DFT results

Calculations on an O atom (bonded to 2 In and 1 Zn; 3.30 Å from the defect) at an O vacancy holding one H (charge -1; as H on metal; the missing O was bonded to 3 In and 1 Zn; nearest metals In at 2.1 Å, In at 2.1 Å, Zn at 2.2 Å, In at 2.6 Å and Zn at 3.7 Å) in non-crystalline In–Ga–Zn oxide with [In]:[Ga]:[Zn] = 10:1:1 with HSE06 on r2SCAN geometries (remark: such values missed their lab check; a learned potential made the glass; it may ionize in a larger cell; metals trap two of the electrons, and in HSE06 such forms are almost never as stable as charge +1) yield a quadrupole coupling C_Q of ¹⁷O of -5.53 MHz.

Calculations on an N atom (bonded to H, and to 3 Rh of the surface) of intact adsorbed NH on bare Rh(111) (coverage 1.01 per nm²) with r2SCAN+rVV10 yield a bond length N-H of 1.02 Å, a shortest bond length N-Rh (to the surface) of 1.96 Å, a longest bond length N-Rh (to the surface) of 1.97 Å and a height above the adsorbate-free surface's top heavy atom of 1.3 Å.

With r2SCAN+rVV10, we obtain for anatase TiO2 with 1 La for Ti and 1 V for Ti in 16 formula units (lowest arrangement found, stress-free, space group P1) (remark: not checked against measurements) a largest displacement of O from its ideal site of 0.89 Å.

With PBE0-D3(BJ)/SMD//B3LYP-D4, we obtain for the aqueous HO2⁻ etch step that breaks the Si-N bond of the SiCN model cluster Si(CH3)3-NHSiH3 but not the etchant's O-O bond (direct reaction in 1 M etchant without forming an adduct, 3 extra explicit solvent waters) (remark: this method missed its lab check) a Gibbs energy of the reactant complex relative to the separated reactants (25 °C) of 21.9 kJ/mol, a Gibbs energy of the transition state relative to the separated reactants (Si-O forms, Si-N breaks and H transfer, 25 °C) of 85.1 kJ/mol and a Gibbs energy of the product complex relative to the separated reactants (25 °C) of -2.8 kJ/mol.

Calculations on interstitial Ta in alpha-Al2O3 [R-3c] (charge 0, spin 1/2, about C1 symmetry, nucleus: Ta with 6 O at 2.16 to 2.22 Å and 2 Al at 2.31 Å, part of the defect and with the most spin) with PBEsol on HSE06 geometries yield a net spin on the atom (in its Voronoi cell) of 0.634 electrons.

Calculations on Mg on In's site next to interstitial F in bixbyite In2O3 [Ia-3] (charge -1, spin 1/2, on the In site with 6 O at a mean 2.18 Å, about C1 symmetry, nucleus: In with 6 O at 2.12 to 2.25 Å, 3.52 Å from the atom with the most spin) with HSE06 (remark: a lower, rearranged state exists; the isotropic part lacks core polarization) yield a principal ¹¹⁵In hyperfine value (smallest in size) of -13.4 MHz, a principal ¹¹⁵In hyperfine value (middle in size) of -14.3 MHz and a principal ¹¹⁵In hyperfine value (largest in size) of -15.0 MHz.

With PBEsol ΔSCF on r2SCAN geometries, we obtain for Al on Si's site next to Cl on C's site in 4H-SiC [P63mc] (4H polytype, charge -2, on the C site with 4 Si at 1.88 to 1.90 Å and the Si site with 4 C at 1.88 to 1.89 Å, atom: Cl with 3 Si at 2.15 to 2.61 Å and 1 Al at 2.23 Å, part of the defect) (remark: such values missed their lab check, which had only other elements) a core-level Cl 2p binding-energy shift (relative to Cl on C's site at charge +3) of -2.89 eV.

With r2SCAN, we obtain for an O atom (bonded to 3 In and 1 Zn; to 4 In without the defect; 2.80 Å from the defect) at an O vacancy holding one H (charge +1; as H on metal; the missing O was bonded to 1 In and 2 Zn; nearest metals Zn at 1.8 Å, Zn at 1.9 Å, In at 2.0 Å, In at 3.2 Å and In at 3.7 Å) in amorphous indium zinc oxide with an atomic In:Zn ratio of 5:1 (remark: not checked against measurements; a learned potential made the glass; without the cell's charged background, about 0.2 eV higher per unit of positive charge; with the core hole its sign may differ) an initial-state O 1s binding-energy shift (relative to its element's mean in the defect-free film) of -0.27 eV and an initial-state O 1s binding-energy shift (relative to the same atom without the defect) of -0.09 eV.